## isolated slab with 4 metal-atom layers built from bulk ferroelectric Pca21 HfO₂ in the (001) orientation, polar axis [001], substitutions of 2 F for one O, 2 per side per 26 Å², surfaces named by the polarization before relaxation
r2SCAN on r2SCAN+rVV10 geometries results
remark: not checked against measurements; the film left that phase as it relaxed, and what it became depends on the search; rough, as the bare film leaves this phase
reaction energy relative to the bare film per O replaced by 2 F, consuming HF and releasing H₂O (negative if favorable): -2.654 eV

## TiAl (titanium monoaluminide) in P4/mmm, Sᵢ migration, parallel to [001] (fastest direction), S₂ pressure of 1 bar, dilute-solution approximation, ignoring compound precipitation
r2SCAN+rVV10 + harmonic transition-state theory on rescaled r2SCAN geometries and vibrations results
remark: not checked against measurements; run without spin, though r2SCAN would give the crystal moments
log10 P (permeability in atoms/m/s, T = 400 °C): 5.4
log10 P (permeability in atoms/m/s, T = 800 °C): 10.1

## H-covered AlN(101̄0) at a coverage of 8.6 H atoms/nm², starting from the clean surface, simulation cell with a 0.93 nm² cross-section parallel to the surface
r2SCAN+rVV10 results
valence band maximum of the slab's upper half relative to vacuum: -6.79 eV
E_LUMO − E_vac for the upper half of the slab: -2.43 eV

## β-trisilicon tetranitride, substitutional Sc impurity at the Si site (Sc_{Si}), net spin moment: 1 μB for charge 0, 0 μB for charge -1
DD-r2SCAN results
remark: such values missed their lab check
PL FWHM (0 K, electron capture, initial charge 0): 0.66 eV

## the reaction Al(CH3)2* + RuF5* → Al(CH3)2F* + RuF4* on Ru(0001)
harmonic transition-state theory on rev-vdW-DF2 results
remark: this method missed its lab check on barriers; only an estimate, as no saddle converged; a reactant or product has no intact minimum
log10 of the forward rate constant in s⁻¹ at 200 °C, per site at unit coverages: 13.0
log10 of the forward rate constant in s⁻¹ at 300 °C, per site at unit coverages: 13.1
log10 of the forward rate constant in s⁻¹ at 400 °C, per site at unit coverages: 13.1

## BN in F-43m, interstitial O, neutral, 1e20 defects/cm³
HSE06 (partly with r2SCAN force constants) + T-matrix and Boltzmann transport results
remark: the same calculation in r2SCAN missed its lab check; from a small supercell, whose images affect the defect strongly
mean phonon scattering rate at 3 THz due solely to defect-induced IFC changes: 0.15 ns⁻¹
mean phonon scattering rate at 4 THz due solely to defect-induced IFC changes: 0.58 ns⁻¹
mean phonon scattering rate at 6 THz due solely to defect-induced IFC changes: 5.8 ns⁻¹
mean phonon scattering rate at 8 THz due solely to defect-induced IFC changes: 110 ns⁻¹
mean phonon scattering rate at 12 THz due solely to defect-induced IFC changes: 39 ns⁻¹
mean phonon scattering rate at 16 THz due solely to defect-induced IFC changes: 66 ns⁻¹

## flake-C10 adsorbed on Ir(111), flake-C10: two fused rings of six bare carbon atoms
rev-vdW-DF2 results
remark: this method missed its lab check
ΔE_form (ref. CH₄(g) and H₂(g)): 17.59 eV

## Ti₆O in P3̄1c, r2SCAN lattice parameters and atomic positions
LAK results
⟨vF⟩: 2.50 ×10⁵ m/s

## B2 RuAl in Pm-3m, Sn on Al's site
PBEsol results
remark: not checked against measurements
elastic dipole P, with Pij = P δij (positive for expansion of the host): 8.7 eV

## SiO₂ on 4H-SiC(0001) and (000-1) (model 3), C atom (bonded to 3 Si at 1.80 Å; 0.0 Å from the defect's centre; 0.7 Å into the 4H-SiC from the interface at the C face (000-1) of 4H-SiC) at a C dangling bond (backed by three Si) (charge -1; 0.7 Å into the 4H-SiC from the interface at the C face (000-1) of 4H-SiC) in a stack
HSE06 results
remark: one small model of the interface
q_C (IAO, ground state): -1.19 e

## Ge₄Se₃S in P1̄, substitutional F impurity at the S site (F_{S}), alloy with ordered site occupancies
DD-RSH-CAM results
d_min(F–Ge), q = +1: 2.03 Å
F off-site displacement, q = +1: 0.75 Å
d_min(F–Ge), q = -1: 1.84 Å
F off-site displacement, q = -1: 0.74 Å

## a-SiO₂ surface at a coverage of 4.1 OH/nm², band of the Si-H stretch of SiH2 bonded to two O (2 modes per cell) at the reacting site after the step O-H* + O-SiH3* → (O)2SiH2* + H2 (earlier: SiH3(NiPr2) binds at O-H and loses NiPr2 as HNiPr2), cell covering 1.5 square nanometres
rev-vdW-DF2 results
remark: one small patch, and a learned potential made the glass; the product may have lower forms
average length of the stretching bonds: 1.482 Å